First-principles data

1. NaLa3HgO6 in R-3c: r²SCANh formation energy per atom -2.7 eV atom⁻¹
2. Cs2KGdH6 in Fm-3m: PBE magnetic moment per atom 0.7 μB/atom
3. CuFe3O6 in R-3: r2SCAN formation energy per atom -1.4 eV atom⁻¹
4. Sc3TiAs2S2 in P4/mmm: r2SCAN maximum atomic magnetic moment μ_max 0.98 μB, saturation magnetization 0.00 T, Fermi-level spin polarization magnitude 0.0 %, energy change from FM to the most stable non-FM ordering -48 meV per magnetic atom
5. PbLu2O4 in Cmcm: HSE06 calculated minimum direct energy gap 3.56 eV, calculated density 10.07 g/cm³
6. GaAlTe2 in I4/mcm: r2SCAN calculated density 5.04 g/cm³, cohesive energy E_c 3.08 eV atom⁻¹
7. Cu2MgAl2Te5 in C2: r²SCAN with spin-orbit coupling r²SCAN band gap including spin–orbit coupling 1.56 eV
8. ZnNi2Co2O5 in R-3m: r²SCAN+U fit to orders, Monte Carlo T_N (fit to magnetic configurations) 261 K
9. MgV4O5 in R3m: r²SCAN+U calculated density 5.16 g/cm³, E_compound − E_competing phases 50 meV/atom
10. (CNBr)(CNCl) in Pmmn: r²SCAN+D4 atomic volume 21 Å³/atom
11. NaPbLaF6 in P3: DD-r²SCANH with spin-orbit coupling offset of the lowest direct gap above the band gap computed with DD-r²SCANH 0.31 eV
12. RbTlO2 in R-3m: AFQMC on cohesion (against r²SCAN) change in cohesive energy on going from DFT to auxiliary-field QMC 0.07 eV atom⁻¹
13. Mo3CrCo2B4 in C2: r2SCAN formation energy per atom -0.4 eV atom⁻¹
14. BaLaCuSe3 in Cmcm: PBE formation energy per atom -1.6 eV atom⁻¹
15. GdBe2GeSi in I4mm: r2SCAN magnetic moment per atom 0.0 μB/atom
16. CsNaFe2O4 in P21: PBE maximum atomic magnetic moment μ_max 3.17 μB, saturation magnetization 0.00 T, energy change from FM to the most stable non-FM ordering -666 meV per magnetic atom
17. Ni2CoCl6 in P-31m: PBE atomic volume 24 Å³/atom
18. CaVO3 in P-1: r²SCAN+U calculated VBM–CBM gap 0.2 eV
19. Ti2BeGe2 in P4/mbm: r2SCAN atomic volume 15 Å³/atom
20. KLaVO4 in P4/nmm, double counting: following, kelvin: 600: PBEsol+DMFT at 600 K, paramagnetic largest dynamically screened local magnetic moment along a single axis in the paramagnetic phase (DMFT) 1.0 μB, maximum DMFT instantaneous local moment √⟨m_z²⟩ 1.56 μB
21. LaRuIrO6 in P312: r2SCAN magnetic moment per atom 0.0 μB/atom
22. Li2CuCr2O8 in P-1: r2SCAN maximum atomic magnetic moment μ_max 0.60 μB, saturation magnetization 0.00 T, energy change from FM to the most stable non-FM ordering -21 meV per magnetic atom
23. CrSeI in F-43m: r2SCAN maximum atomic magnetic moment μ_max 3.01 μB, saturation magnetization 0.42 T, energy change from FM to the most stable non-FM ordering 4 meV per magnetic atom
24. Ho2Lu4O9 in Cm: r2SCAN calculated density 9.89 g/cm³, E_compound − E_competing phases 36 meV/atom